Computed values

crystal; symmetry; case; method; remark; result
Zr2VCr; R-3m; at the lattice parameters of Zr2VMo; PBEsol+DMFT; -; "maximum dynamically screened moment of a d shell in the paramagnetic state 2.286 μ_B; maximum short-time (τ = 0) d-shell moment 2.896 μ_B"
SrTiPt2; Cmmm; -; PBEsol+DMFT; -; "maximum dynamically screened moment of a d shell in the paramagnetic state 0.151 μ_B; maximum short-time (τ = 0) d-shell moment 1.574 μ_B; effective mass enhancement 1.107"
CrTe2; Cmcm; -; PBEsol+DMFT; -; "maximum dynamically screened moment of a d shell in the paramagnetic state 2.683 μ_B; maximum short-time (τ = 0) d-shell moment 3.126 μ_B"
Nb5Fe; P4/mmm; +1.6% biaxial strain in the (001) plane; PBEsol+DMFT; -; "maximum dynamically screened moment of a d shell in the paramagnetic state 0.753 μ_B; maximum short-time (τ = 0) d-shell moment 1.985 μ_B; effective mass enhancement 1.431"
Rh3Sb; P6_3/mmc; -; PBEsol+DMFT; -; "maximum dynamically screened moment of a d shell in the paramagnetic state 0.103 μ_B; maximum short-time (τ = 0) d-shell moment 1.232 μ_B; effective mass enhancement 1.198"
L12 VPd3; -; (111) in-plane biaxial strain of +2.4%; PBEsol+DMFT; not the ground state; "maximum dynamically screened moment of a d shell in the paramagnetic state 1.859 μ_B; maximum short-time (τ = 0) d-shell moment 2.514 μ_B; effective mass enhancement 2.754"
TiZrC; R-3m; -; PBEsol+DMFT; -; "maximum dynamically screened moment of a d shell in the paramagnetic state 0.105 μ_B; maximum short-time (τ = 0) d-shell moment 1.557 μ_B"
VPd; P4/nmm; -; PBEsol+DMFT; -; "maximum dynamically screened moment of a d shell in the paramagnetic state 0.440 μ_B; maximum short-time (τ = 0) d-shell moment 1.973 μ_B; effective mass enhancement 1.431"
Ti3Ag4; I4/mmm; -; PBEsol+DMFT; -; "maximum dynamically screened moment of a d shell in the paramagnetic state 0.661 μ_B; maximum short-time (τ = 0) d-shell moment 1.792 μ_B; effective mass enhancement 1.564"
CaMg2VO4; Cmmm; -; PBEsol+DMFT; not the ground state; "maximum dynamically screened moment of a d shell in the paramagnetic state 2.912 μ_B; maximum short-time (τ = 0) d-shell moment 2.989 μ_B"
Mn2Ge; P6_3/mmc; -; PBEsol+DMFT; -; "maximum dynamically screened moment of a d shell in the paramagnetic state 3.253 μ_B; maximum short-time (τ = 0) d-shell moment 3.470 μ_B"
NiCuTe; F-43m; -; PBEsol+DMFT; -; "maximum dynamically screened moment of a d shell in the paramagnetic state 0.073 μ_B; maximum short-time (τ = 0) d-shell moment 0.928 μ_B; effective mass enhancement 1.206"
Zr8CuRuRh2; I4/mmm; -; PBEsol+DMFT; -; "maximum dynamically screened moment of a d shell in the paramagnetic state 0.090 μ_B; maximum short-time (τ = 0) d-shell moment 1.477 μ_B; effective mass enhancement 1.042"
Ti3RhMn2; P4/mmm; -; PBEsol+DMFT; -; "maximum dynamically screened moment of a d shell in the paramagnetic state 0.278 μ_B; maximum short-time (τ = 0) d-shell moment 1.867 μ_B; effective mass enhancement 1.323"
Ti3MoRu2; P4/mmm; -; PBEsol+DMFT; -; "maximum dynamically screened moment of a d shell in the paramagnetic state 0.180 μ_B; maximum short-time (τ = 0) d-shell moment 1.782 μ_B; effective mass enhancement 1.135"
TiTeHBr; R3m; on the lattice of ZrTeHBr; PBEsol+DMFT; -; "maximum dynamically screened moment of a d shell in the paramagnetic state 0.000 μ_B; maximum short-time (τ = 0) d-shell moment 1.540 μ_B"